crystal & case & method & remark & lowest helium ion kinetic energy that can impart the threshold recoil [eV] & lowest neon ion kinetic energy that can impart the threshold recoil [eV] & lowest argon ion kinetic energy that can impart the threshold recoil [eV] & lowest krypton ion kinetic energy that can impart the threshold recoil [eV] & lowest xenon ion kinetic energy that can impart the threshold recoil [eV] & min. e-beam energy for threshold recoil [keV] \\
\hline
initially adsorbate-free Mo(100) slab with Cl added at an areal density of 20.2 nm⁻² & recoil ejection of Cl from the surface, Cl knocked outward at 0° to the surface normal, starting 2.27 Å below the highest atom, 1 Cl-Mo bond to the substrate, 0.79 nm² supercell at 0 K & r²SCAN molecular dynamics & this method missed its lab check on differences between elements' cohesive energies; it probably has to squeeze past another atom; from the kinematics of one elastic head-on hit from behind, so not a sputtering threshold & 14.5 & 5.73 & 5.31 & 6.34 & 7.91 & 79.4 \\
Si(111), with one H on each top Si atom, then modified (H replaced by I: 2.6 per nm²) & recoil ejection of I from the surface, kick along the outward normal to the I atom, which has 1 I-Si bond to the surface and is outermost, 1.15 nm² cell at 0 K & r²SCAN molecular dynamics & this method missed its lab check on differences between elements' cohesive energies; from the kinematics of one elastic head-on hit from behind, so not a sputtering threshold & 34.9 & 8.73 & 5.67 & 4.31 & 4.13 & 200 \\
chlorinated rutile TiO2(110), with 2.6 terminal Cl and 2.6 bridging Cl per nm² & recoil ejection of Cl from the surface, momentum imparted along the outward normal to the topmost atom, Cl, held to the surface by 1 Cl-Ti bond, 1.15 nm² surface cell at 0 K & r²SCAN molecular dynamics & not checked against measurements; from the kinematics of one elastic head-on hit from behind, so not a sputtering threshold & 12.4 & 4.91 & 4.56 & 5.43 & 6.78 & 68.7 \\
clean MgO(100) after replacing O with 2 F at 0.7 nm⁻² & recoil ejection of F from the surface, F atom 1.86 Å below the topmost atom, with 5 F-Mg bonds to the surface, recoil along the outward surface normal, 1.41 nm² cell, 0 K & r²SCAN molecular dynamics & not checked against measurements; a weaker kick sends it skimming sideways, and might free it in the end; from the kinematics of one elastic head-on hit from behind, so not a sputtering threshold & 25.5 & 14.7 & 16.8 & 24.3 & 33.1 & 114 \\
initially bare diamond(100), with symmetric dimers (2×1), then modified (added F: 2.0 per nm²) & recoil ejection of F from the surface, kick along the outward normal to the F atom, which has 1 F-C bond to the surface and is outermost, 1.01 nm² cell at 0 K & r²SCAN molecular dynamics & this method missed its lab check on differences between elements' cohesive energies; from the kinematics of one elastic head-on hit from behind, so not a sputtering threshold & 9.63 & 5.54 & 6.34 & 9.19 & 12.5 & 45.9 \\
fluorinated rutile GeO2(110), with 5.6 terminal F and 5.6 bridging F per nm² & recoil ejection of F from the surface, momentum imparted along the outward normal to the topmost atom, F, held to the surface by 1 F-Ge bond, 1.07 nm² surface cell at 0 K & r²SCAN molecular dynamics & not checked against measurements; from the kinematics of one elastic head-on hit from behind, so not a sputtering threshold & 9.17 & 5.28 & 6.03 & 8.75 & 11.9 & 43.8 \\
initially adsorbate-free W(110) slab with O added at an areal density of 7.1 nm⁻² & recoil ejection of W from the surface, 0 K, 0.85 nm² cell, W kicked outward along the normal, 10 W-W and 2 W-O bonds to the surface, 1.15 Å below the topmost atom & r²SCAN molecular dynamics & this method missed its lab check on differences between elements' cohesive energies; the free atom's calculated spin isn't the real one's; it probably has to squeeze past another atom; from the kinematics of one elastic head-on hit from behind, so not a sputtering threshold & 162 & 38.0 & 23.1 & 15.7 & 13.9 & 681 \\